Relaxed structures from a DFT study of atomic H adsorbed on Ru(10-15) precovered with 1.2 cymene per nm²

They can include metastable forms and reference structures, such as a clean host or a free molecule. Learned potentials proposed many of the starting structures, and made any amorphous part.

A slab (C20H29Ru100), relaxed in rev-vdW-DF2 with the first 50 atoms held:
149
Lattice="14.2115 0 0 -6.4626 11.9131 0 0 0 25" pbc="T T F"
Ru 7.378 0.919 6
Ru 6.086 3.301 6
Ru 4.793 5.684 6
Ru 3.501 8.067 6
Ru 2.208 10.449 6
Ru 0.273 0.148 6.134
Ru -1.02 2.53 6.134
Ru -2.312 4.913 6.134
Ru -3.605 7.296 6.134
Ru -4.897 9.678 6.134
Ru 4.793 1.058 6.803
Ru 3.501 3.441 6.803
Ru 2.208 5.824 6.803
Ru 0.916 8.206 6.803
Ru -0.377 10.589 6.803
Ru 11.899 0.287 6.937
Ru 10.607 2.67 6.937
Ru 9.314 5.053 6.937
Ru 8.022 7.435 6.937
Ru 6.729 9.818 6.937
Ru 2.208 1.198 7.607
Ru 0.916 3.581 7.607
Ru -0.377 5.963 7.607
Ru -1.669 8.346 7.607
Ru -2.962 10.729 7.607
Ru 9.314 0.427 7.741
Ru 8.022 2.81 7.741
Ru 6.729 5.192 7.741
Ru 5.437 7.575 7.741
Ru 4.144 9.957 7.741
Ru -0.377 1.338 8.411
Ru -1.669 3.72 8.411
Ru -2.962 6.103 8.411
Ru -4.254 8.485 8.411
Ru -5.547 10.868 8.411
Ru 6.729 0.567 8.544
Ru 5.437 2.949 8.544
Ru 4.144 5.332 8.544
Ru 2.852 7.714 8.544
Ru 1.559 10.097 8.544
Ru 11.25 1.477 9.214
Ru 9.957 3.86 9.214
Ru 8.665 6.242 9.214
Ru 7.372 8.625 9.214
Ru 6.08 11.008 9.214
Ru 4.144 0.706 9.348
Ru 2.852 3.089 9.348
Ru 1.559 5.471 9.348
Ru 0.267 7.854 9.348
Ru -1.026 10.237 9.348
Ru 8.675 1.621 10.009
Ru 7.38 4.002 10.004
Ru 6.088 6.384 10.003
Ru 4.794 8.768 10.012
Ru 3.503 11.155 10.008
Ru 1.573 0.851 10.112
Ru 0.279 3.233 10.12
Ru -1.014 5.616 10.114
Ru -2.316 7.998 10.129
Ru -3.598 10.371 10.135
Ru 6.081 1.758 10.794
Ru 4.79 4.144 10.79
Ru 3.496 6.523 10.792
Ru 2.196 8.904 10.79
Ru 0.915 11.29 10.79
Ru 11.875 3.369 10.948
Ru 13.179 0.968 10.95
Ru 10.598 5.747 10.956
Ru 9.292 8.126 10.982
Ru 8.01 10.519 10.957
Ru 3.484 1.893 11.646
Ru 2.188 4.269 11.642
Ru 0.904 6.655 11.635
Ru -0.407 9.032 11.646
Ru -1.691 11.414 11.647
Ru 10.586 1.115 11.736
Ru 9.298 3.493 11.711
Ru 7.994 5.892 11.71
Ru 6.709 8.253 11.714
Ru 5.408 10.654 11.71
Ru 0.873 2.044 12.32
Ru -0.389 4.388 12.312
Ru -1.665 6.802 12.313
Ru -2.998 9.16 12.344
Ru -4.25 11.575 12.312
Ru 7.975 1.236 12.469
Ru 6.682 3.626 12.473
Ru 5.378 6.014 12.466
Ru 4.106 8.393 12.47
Ru 2.789 10.773 12.469
Ru 12.615 2.216 13.07
Ru 5.495 1.433 13.233
Ru 4.187 3.816 13.231
Ru 11.318 4.549 13.163
Ru 10.028 6.93 13.182
Ru 8.673 9.372 13.172
Ru 0.312 10.963 13.23
Ru 7.41 11.768 13.161
Ru 2.914 6.16 13.261
Ru 1.583 8.617 13.262
H 7.584 4.138 14.323
H 3.188 0.165 14.37
H 2.344 7.443 14.406
H 5.05 8.724 14.664
H 6.817 6.345 15.011
H -0.536 7.234 14.97
H 4.396 10.351 15.041
C 6.555 10.197 15.145
H 10.135 2.968 15.24
C 10.36 4.03 15.153
C 9.288 4.971 15.247
H -0.017 5.551 15.216
C -2.171 5.824 15.214
C -3.242 6.798 15.196
C 7.676 9.303 15.154
H -2.452 9.931 15.17
C 0.362 0.193 15.274
C 11.724 4.448 15.313
C 9.599 6.363 15.295
C 5.183 9.628 15.294
C -5.202 9.818 15.327
C -4.978 11.224 15.326
C 6.769 11.591 15.261
C 7.875 4.475 15.376
H 7.458 8.261 15.389
C -3.576 11.789 15.422
H 12.387 0.327 15.509
H 0.511 1.25 15.49
C -0.774 6.296 15.5
H -2.972 7.806 15.522
H -1.713 3.734 15.606
H 8.857 7.046 15.7
H -4.419 9.163 15.701
H 2.413 1.997 15.756
H 5.856 5.102 15.818
C 6.862 5.544 15.768
H 8.287 2.366 15.855
C -2.529 10.775 15.877
H -1.537 11.254 15.899
C 2.972 1.176 16.23
H 4.023 1.5 16.287
H 6.669 2.931 16.281
C 7.73 3.226 16.252
H 5.032 9.295 16.338
H -0.681 6.496 16.583
H 7.094 5.983 16.754
H -2.748 10.386 16.886
H 2.596 1.035 17.256
H 8.066 3.423 17.282

A slab (C20H29Ru100), relaxed in rev-vdW-DF2 with the first 50 atoms held:
149
Lattice="14.2115 0 0 -6.4626 11.9131 0 0 0 25" pbc="T T F"
Ru 7.378 0.919 6
Ru 6.086 3.301 6
Ru 4.793 5.684 6
Ru 3.501 8.067 6
Ru 2.208 10.449 6
Ru 0.273 0.148 6.134
Ru -1.02 2.53 6.134
Ru -2.312 4.913 6.134
Ru -3.605 7.296 6.134
Ru -4.897 9.678 6.134
Ru 4.793 1.058 6.803
Ru 3.501 3.441 6.803
Ru 2.208 5.824 6.803
Ru 0.916 8.206 6.803
Ru -0.377 10.589 6.803
Ru 11.899 0.287 6.937
Ru 10.607 2.67 6.937
Ru 9.314 5.053 6.937
Ru 8.022 7.435 6.937
Ru 6.729 9.818 6.937
Ru 2.208 1.198 7.607
Ru 0.916 3.581 7.607
Ru -0.377 5.963 7.607
Ru -1.669 8.346 7.607
Ru -2.962 10.729 7.607
Ru 9.314 0.427 7.741
Ru 8.022 2.81 7.741
Ru 6.729 5.192 7.741
Ru 5.437 7.575 7.741
Ru 4.144 9.957 7.741
Ru -0.377 1.338 8.411
Ru -1.669 3.72 8.411
Ru -2.962 6.103 8.411
Ru -4.254 8.485 8.411
Ru -5.547 10.868 8.411
Ru 6.729 0.567 8.544
Ru 5.437 2.949 8.544
Ru 4.144 5.332 8.544
Ru 2.852 7.714 8.544
Ru 1.559 10.097 8.544
Ru 11.25 1.477 9.214
Ru 9.957 3.86 9.214
Ru 8.665 6.242 9.214
Ru 7.372 8.625 9.214
Ru 6.08 11.008 9.214
Ru 4.144 0.706 9.348
Ru 2.852 3.089 9.348
Ru 1.559 5.471 9.348
Ru 0.267 7.854 9.348
Ru -1.026 10.237 9.348
Ru 8.668 1.623 10.018
Ru 7.377 4 10.037
Ru 6.09 6.386 10.012
Ru 4.795 8.772 10.008
Ru 3.5 11.148 9.996
Ru 1.564 0.848 10.124
Ru 0.27 3.233 10.122
Ru -1.011 5.615 10.123
Ru -2.309 7.997 10.106
Ru -3.599 10.382 10.123
Ru 6.087 1.762 10.763
Ru 4.788 4.142 10.784
Ru 3.496 6.526 10.791
Ru 2.205 8.91 10.796
Ru 0.915 11.29 10.792
Ru 13.188 0.984 10.92
Ru 11.887 3.359 10.94
Ru 10.588 5.746 10.939
Ru 9.302 8.125 10.932
Ru 8.005 10.523 10.949
Ru 3.458 1.872 11.612
Ru 2.171 4.253 11.641
Ru 0.897 6.652 11.645
Ru -1.7 11.413 11.639
Ru 10.569 1.114 11.718
Ru 9.306 3.5 11.727
Ru 8.006 5.885 11.726
Ru 6.708 8.262 11.732
Ru -0.409 9.04 11.65
Ru 5.413 10.639 11.724
Ru 0.908 2.027 12.33
Ru -0.418 4.446 12.328
Ru -1.703 6.793 12.326
Ru -3 9.156 12.333
Ru -4.252 11.531 12.331
Ru 7.982 1.23 12.458
Ru 5.384 6.04 12.454
Ru 4.12 8.407 12.481
Ru 2.802 10.777 12.466
Ru 6.702 3.641 12.587
Ru 12.571 2.214 13.136
Ru 11.287 4.62 13.088
Ru 10.014 6.968 13.085
Ru 8.719 9.316 13.081
Ru 2.882 6.182 13.228
Ru 1.591 8.605 13.24
Ru 0.322 10.925 13.221
Ru 7.422 11.729 13.161
Ru 5.43 1.335 13.279
Ru 4.099 3.828 13.27
H 3.089 7.836 14.088
C 7.219 3.158 14.771
H 8.306 3.252 14.838
H 8.132 5.717 14.839
C 6.448 4.346 14.895
H 6.545 6.522 14.879
H 10.757 0.759 14.966
C 11.839 0.914 14.977
C 0.399 1.181 14.981
C -0.456 2.366 15.048
H 7.749 9.018 14.966
H -1.205 10.767 15.049
C 6.224 11.647 15.048
H 1.481 1.337 15.067
C 6.64 1.85 15.094
H 0.022 3.332 15.233
C 5.023 4.229 15.181
H 5.734 10.681 15.186
C 12.35 2.213 15.282
C 4.437 2.918 15.304
C 7.112 5.65 15.252
C 7.631 11.793 15.306
H 7.341 1.07 15.403
C 5.255 1.72 15.421
H 11.803 4.306 15.493
H 10.437 3.142 15.634
H -4.713 10.827 15.604
H 3.421 2.848 15.71
H 4.537 5.085 15.658
C 11.5 3.303 15.868
H 3.639 0.463 15.981
C 7.976 9.364 16.01
C -5.72 10.801 16.065
C -1.077 11.141 16.087
C 4.701 0.582 16.271
H -0.002 11.182 16.328
H 7.168 5.732 16.354
H 8.707 8.666 16.44
H 7.024 9.251 16.554
H -1.531 10.386 16.748
H 11.603 3.341 16.968
C -5.587 11.255 17.53
H 1.295 0.357 17.595
C 4.747 0.999 17.754
H 4.231 1.955 17.922
H 7.641 11.26 18.025
H 5.792 1.115 18.085
H -4.926 10.574 18.088
H 4.271 0.234 18.386

A slab (C20H29Ru100), relaxed in rev-vdW-DF2 with the first 50 atoms held:
149
Lattice="14.2115 0 0 -6.4626 11.9131 0 0 0 25" pbc="T T F"
Ru 7.378 0.919 6
Ru 6.086 3.301 6
Ru 4.793 5.684 6
Ru 3.501 8.067 6
Ru 2.208 10.449 6
Ru 0.273 0.148 6.134
Ru -1.02 2.53 6.134
Ru -2.312 4.913 6.134
Ru -3.605 7.296 6.134
Ru -4.897 9.678 6.134
Ru 4.793 1.058 6.803
Ru 3.501 3.441 6.803
Ru 2.208 5.824 6.803
Ru 0.916 8.206 6.803
Ru -0.377 10.589 6.803
Ru 11.899 0.287 6.937
Ru 10.607 2.67 6.937
Ru 9.314 5.053 6.937
Ru 8.022 7.435 6.937
Ru 6.729 9.818 6.937
Ru 2.208 1.198 7.607
Ru 0.916 3.581 7.607
Ru -0.377 5.963 7.607
Ru -1.669 8.346 7.607
Ru -2.962 10.729 7.607
Ru 9.314 0.427 7.741
Ru 8.022 2.81 7.741
Ru 6.729 5.192 7.741
Ru 5.437 7.575 7.741
Ru 4.144 9.957 7.741
Ru -0.377 1.338 8.411
Ru -1.669 3.72 8.411
Ru -2.962 6.103 8.411
Ru -4.254 8.485 8.411
Ru -5.547 10.868 8.411
Ru 6.729 0.567 8.544
Ru 5.437 2.949 8.544
Ru 4.144 5.332 8.544
Ru 2.852 7.714 8.544
Ru 1.559 10.097 8.544
Ru 11.25 1.477 9.214
Ru 9.957 3.86 9.214
Ru 8.665 6.242 9.214
Ru 7.372 8.625 9.214
Ru 6.08 11.008 9.214
Ru 4.144 0.706 9.348
Ru 2.852 3.089 9.348
Ru 1.559 5.471 9.348
Ru 0.267 7.854 9.348
Ru -1.026 10.237 9.348
Ru 8.672 1.624 10.007
Ru 7.384 4.003 10.008
Ru 6.089 6.385 10.004
Ru 4.796 8.768 10.005
Ru 3.503 11.153 10.005
Ru 1.573 0.839 10.134
Ru 0.275 3.234 10.111
Ru -1.009 5.616 10.125
Ru -2.308 7.994 10.111
Ru -3.606 10.384 10.132
Ru 6.084 1.759 10.794
Ru 4.789 4.141 10.792
Ru 3.497 6.525 10.799
Ru 2.206 8.906 10.801
Ru 0.907 11.289 10.792
Ru 11.886 3.35 10.947
Ru 13.181 0.99 10.956
Ru 10.58 5.753 10.951
Ru 9.307 8.129 10.956
Ru 7.999 10.508 10.984
Ru 3.479 1.888 11.646
Ru 2.186 4.268 11.641
Ru 0.899 6.656 11.641
Ru -0.398 9.038 11.637
Ru 10.58 1.125 11.708
Ru 9.292 3.497 11.735
Ru 8.005 5.876 11.714
Ru 6.699 8.272 11.713
Ru 5.415 10.639 11.713
Ru -1.697 11.414 11.651
Ru 0.92 2.046 12.312
Ru -0.42 4.422 12.319
Ru -1.687 6.764 12.314
Ru -2.955 9.184 12.311
Ru -4.29 11.548 12.342
Ru 7.959 1.249 12.469
Ru 6.682 3.62 12.47
Ru 5.39 6 12.468
Ru 4.113 8.402 12.482
Ru 2.796 10.775 12.468
Ru 11.314 4.591 13.071
Ru 5.479 1.431 13.233
Ru 12.576 2.237 13.161
Ru 4.208 3.818 13.231
Ru 2.907 6.157 13.242
Ru 10.027 6.939 13.168
Ru 1.584 8.613 13.246
Ru 8.749 9.326 13.181
Ru 0.311 10.971 13.233
Ru 7.374 11.756 13.17
H 3.099 7.85 14.075
H 1.849 2.543 14.347
H -1.016 6.915 14.719
H -1.702 9.385 14.706
H 3.752 11.046 14.699
H 6.375 6.15 14.762
H 9.541 0.762 15.031
C 11.701 0.639 15.144
C 9.054 6.495 15.145
H 5.891 7.839 15.106
C 6.371 11.674 15.149
H 2.706 0.464 15.238
H 8.769 5.445 15.243
C 8.024 7.48 15.19
C -4.463 9.246 15.185
C 10.337 0.055 15.303
C -0.051 0.298 15.318
C 0.147 1.712 15.327
C 11.891 2.036 15.252
C -0.988 2.575 15.286
C 10.426 6.875 15.343
C -3.419 8.24 15.26
C 8.367 8.854 15.288
C 1.539 2.302 15.41
C 6.607 7.048 15.371
H 6.164 10.626 15.373
H 11.034 2.672 15.489
H -0.859 3.631 15.513
C -1.998 8.706 15.538
H -4.181 10.26 15.468
H 1.035 4.429 15.626
H -3.051 6.126 15.644
C -0.971 7.582 15.602
H 0.049 8.004 15.626
H 7.626 9.537 15.702
H -5.718 11.572 15.695
C 2.597 1.324 15.919
H 3.578 1.825 15.947
C 1.6 3.643 16.149
H 2.646 3.985 16.197
H 6.44 6.757 16.424
H 3.727 11.665 16.357
H -1.099 6.962 16.506
C -1.936 9.536 16.835
H -2.557 10.441 16.786
H 2.362 0.961 16.933
H -0.898 9.855 17.014
H 1.216 3.552 17.178
H -2.267 8.936 17.698

A slab (C20H29Ru100), relaxed in rev-vdW-DF2 with the first 50 atoms held:
149
Lattice="14.2115 0 0 -6.4626 11.9131 0 0 0 25" pbc="T T F"
Ru 7.378 0.919 6
Ru 6.086 3.301 6
Ru 4.793 5.684 6
Ru 3.501 8.067 6
Ru 2.208 10.449 6
Ru 0.273 0.148 6.134
Ru -1.02 2.53 6.134
Ru -2.312 4.913 6.134
Ru -3.605 7.296 6.134
Ru -4.897 9.678 6.134
Ru 4.793 1.058 6.803
Ru 3.501 3.441 6.803
Ru 2.208 5.824 6.803
Ru 0.916 8.206 6.803
Ru -0.377 10.589 6.803
Ru 11.899 0.287 6.937
Ru 10.607 2.67 6.937
Ru 9.314 5.053 6.937
Ru 8.022 7.435 6.937
Ru 6.729 9.818 6.937
Ru 2.208 1.198 7.607
Ru 0.916 3.581 7.607
Ru -0.377 5.963 7.607
Ru -1.669 8.346 7.607
Ru -2.962 10.729 7.607
Ru 9.314 0.427 7.741
Ru 8.022 2.81 7.741
Ru 6.729 5.192 7.741
Ru 5.437 7.575 7.741
Ru 4.144 9.957 7.741
Ru -0.377 1.338 8.411
Ru -1.669 3.72 8.411
Ru -2.962 6.103 8.411
Ru -4.254 8.485 8.411
Ru -5.547 10.868 8.411
Ru 6.729 0.567 8.544
Ru 5.437 2.949 8.544
Ru 4.144 5.332 8.544
Ru 2.852 7.714 8.544
Ru 1.559 10.097 8.544
Ru 11.25 1.477 9.214
Ru 9.957 3.86 9.214
Ru 8.665 6.242 9.214
Ru 7.372 8.625 9.214
Ru 6.08 11.008 9.214
Ru 4.144 0.706 9.348
Ru 2.852 3.089 9.348
Ru 1.559 5.471 9.348
Ru 0.267 7.854 9.348
Ru -1.026 10.237 9.348
Ru 8.675 1.625 10.011
Ru 7.376 4.004 10.027
Ru 6.082 6.381 10.023
Ru 4.788 8.766 10.001
Ru 3.501 11.152 10.009
Ru 1.563 0.85 10.122
Ru 0.278 3.231 10.124
Ru -1.019 5.615 10.109
Ru -2.307 8.002 10.124
Ru -3.605 10.374 10.12
Ru 6.081 1.754 10.781
Ru 4.793 4.148 10.763
Ru 3.503 6.528 10.798
Ru 2.204 8.906 10.793
Ru 0.912 11.287 10.792
Ru 13.182 0.973 10.946
Ru 11.883 3.365 10.938
Ru 10.59 5.743 10.939
Ru 9.296 8.139 10.943
Ru 8.014 10.515 10.923
Ru 3.448 1.881 11.619
Ru 2.185 4.264 11.639
Ru 0.886 6.645 11.646
Ru -0.404 9.04 11.647
Ru -1.712 11.417 11.636
Ru 10.583 1.121 11.735
Ru 9.301 3.505 11.728
Ru 8.013 5.892 11.719
Ru 6.701 8.249 11.718
Ru 5.403 10.645 11.714
Ru 0.877 2.054 12.335
Ru -0.419 4.406 12.333
Ru -1.704 6.78 12.33
Ru -2.965 9.153 12.327
Ru -4.264 11.569 12.321
Ru 7.999 1.219 12.454
Ru 5.373 6.029 12.479
Ru 4.089 8.384 12.468
Ru 2.824 10.787 12.483
Ru 6.724 3.639 12.561
Ru 12.573 2.233 13.087
Ru 11.299 4.585 13.09
Ru 10.014 6.941 13.09
Ru 8.718 9.353 13.147
Ru 2.843 6.231 13.232
Ru 1.61 8.568 13.238
Ru 0.283 10.972 13.23
Ru 7.4 11.73 13.15
Ru 5.432 1.38 13.252
Ru 4.091 3.805 13.288
H 1.771 10.232 14.096
C 6.778 4.376 14.691
H 7.564 5.136 14.742
H 5.459 10.182 14.803
H 8.869 1.674 14.901
C 7.151 3.018 14.89
H 9.288 3.404 14.855
C 5.404 4.81 14.941
C 7.379 9.139 14.92
C 6.54 10.327 14.875
H 1.862 5.348 15.002
H 6.874 8.17 14.953
C -4.901 10.55 15.115
C -5.751 11.743 15.142
C 6.123 2.031 15.177
H 5.265 5.877 15.157
H 9.52 7.217 15.152
C 4.742 2.478 15.263
C 8.569 2.676 15.262
H -2.679 8.761 15.35
C 8.761 9.244 15.306
H -3.829 10.703 15.258
C 7.041 11.604 15.273
H 1.185 0.783 15.391
C 4.4 3.887 15.387
H 11.583 0.647 15.502
H 12.984 1.771 15.599
H 6.429 1.14 15.737
H 4.01 1.774 15.671
H 3.208 6.4 15.664
C 12.619 0.755 15.859
C 2.518 5.558 15.881
C 9.527 8.072 15.902
C -3.227 8.386 16.228
H 2.532 3.457 16.298
C 3.26 4.29 16.309
H 8.654 2.667 16.366
H -2.713 7.473 16.562
H 1.842 5.919 16.671
H 7.767 7.21 16.894
H 12.607 0.696 16.963
H -3.162 9.133 17.037
C 8.796 7.515 17.133
H 9.331 6.639 17.53
C 3.806 4.433 17.742
H 4.512 5.276 17.801
H 8.749 8.281 17.924
H 4.338 3.523 18.055
H 2.989 4.62 18.455
